A (0001)-oriented surface of trigonal LiMg₂PSb (space group No. 156) was studied in r²SCAN+rVV10, where its surface energy equals 0.39 J/m2.
Within r²SCAN, a (11-20)-oriented surface of hexagonal CoZn₃ (space group No. 194) is found to have a surface energy of 1.25 J/m2.